r²SCAN+rVV10 gives I2OsTh2 in R-3m, no. 166 a calculated VBM–CBM gap of 0.00 eV. r²SCAN+rVV10 gives I2ORb4 in I4/mmm, no. 139 a volumetric mass density of 3.73 g/cm3, an E_compound − E_competing phases of -5 meV per atom and a cohesive energy of 2.79 eV atom⁻¹. DFT-r2SCAN predicts that Au3Dy2Si3 in Amm2, no. 38 (remark: 4f moments left out) has a net magnetization of 0.00 μ_B/atom. DFT-r2SCAN predicts that N7Sc6Ta3 in R-3m, no. 166 has an E_f of -1.82 eV atom⁻¹.